Computed values

| Compound | Symmetry | System | Theory | Result |
|---|---|---|---|---|
| Zn4BeMgSe6 | P3m1 | - | SevenNet-0 (machine-learned potential) | VRH shear modulus G 22.86 GPa; aggregate Young's modulus Y (VRH) 60.72 GPa; elastic stiffness c11 94.17 GPa; elastic stiffness c12 44.26 GPa; elastic stiffness c13 37.07 GPa; elastic stiffness c33 104.1 GPa |
| PtKH3 | P6_3/mmc | on the lattice of KPdH3 | PBEsol | VRH shear modulus G 16.61 GPa; aggregate Young's modulus Y (VRH) 43.02 GPa; elastic stiffness c11 37.67 GPa; elastic stiffness c12 15.04 GPa; elastic stiffness c13 8.19 GPa; elastic stiffness c33 265.0 GPa |
| Bi2CaO6 | P-31m | - | PBEsol | VRH shear modulus G 40.39 GPa; aggregate Young's modulus Y (VRH) 104.9 GPa; elastic stiffness c11 188.0 GPa; elastic stiffness c12 98.44 GPa; elastic stiffness c13 52.63 GPa; elastic stiffness c33 85.75 GPa |
| Ti5Cu7 | P-3m1 | - | SevenNet-l3i5 (machine-learned potential) | VRH shear modulus G 42.62 GPa; aggregate Young's modulus Y (VRH) 116.5 GPa; elastic stiffness c11 212.0 GPa; elastic stiffness c12 112.5 GPa; elastic stiffness c13 113.7 GPa; elastic stiffness c33 213.2 GPa |
| NbLaBa2O6 | C2/m | - | PBEsol | VRH shear modulus G 42.92 GPa; aggregate Young's modulus Y (VRH) 116.0 GPa; Poisson's ratio (Voigt–Reuss–Hill average) 0.351; polycrystalline longitudinal sound velocity 5.439 km/s; transverse sound velocity vt of the polycrystalline aggregate 2.603 km/s |
| Mo2OsTe4 | P-1 | - | PET-OMat-S (machine-learned potential) | VRH shear modulus G 23.33 GPa; aggregate Young's modulus Y (VRH) 58.02 GPa; Poisson's ratio (Voigt–Reuss–Hill average) 0.244; polycrystalline longitudinal sound velocity 2.906 km/s; transverse sound velocity vt of the polycrystalline aggregate 1.692 km/s; ΘD (elastic) 188.7 K |
| AgHg2InSe2S2 | Cm | - | PET-OMat-S (machine-learned potential) | VRH shear modulus G 15.17 GPa; aggregate Young's modulus Y (VRH) 40.97 GPa; Γ-point frequency of the computational cell's topmost phonon branch 273.2 1/cm; total energy with respect to the Fmm2-ordered phase -1.110 meV/atom; Poisson's ratio (Voigt–Reuss–Hill average) 0.351; polycrystalline longitudinal sound velocity 3.237 km/s |
| GaInAs2 | P-4m2 | on the lattice of InGaSb2 | r2SCAN | VRH shear modulus G 24.64 GPa; aggregate Young's modulus Y (VRH) 49.50 GPa; elastic stiffness c11 50.34 GPa; elastic stiffness c12 -3.85 GPa; elastic stiffness c13 2.48 GPa; elastic stiffness c33 47.03 GPa |
| AsSbSeTe2 | R3m | - | PET-OMat-S+D3(BJ) (machine-learned potential) | VRH shear modulus G 18.50 GPa; aggregate Young's modulus Y (VRH) 47.75 GPa; elastic stiffness c11 68.23 GPa; elastic stiffness c12 20.67 GPa; elastic stiffness c13 29.50 GPa; elastic stiffness c33 48.19 GPa |
| MnFe2Ni | P4/mmm | - | MACE-MPA-0 (machine-learned potential) | VRH shear modulus G 92.03 GPa; aggregate Young's modulus Y (VRH) 229.9 GPa; elastic stiffness c11 322.2 GPa; elastic stiffness c12 52.38 GPa; elastic stiffness c13 102.8 GPa; elastic stiffness c33 221.6 GPa |
| Ni3Ca2 | P-3m1 | - | SevenNet-l3i5 (machine-learned potential) | VRH shear modulus G 20.71 GPa; aggregate Young's modulus Y (VRH) 54.42 GPa; elastic stiffness c11 145.9 GPa; elastic stiffness c12 77.43 GPa; elastic stiffness c13 9.92 GPa; elastic stiffness c33 48.87 GPa |
| CoRb3H6 | Fm-3m | - | r2SCAN | VRH shear modulus G 16.19 GPa; aggregate Young's modulus Y (VRH) 40.23 GPa; elastic stiffness c11 52.92 GPa; elastic stiffness c12 12.57 GPa; elastic stiffness c44 13.97 GPa |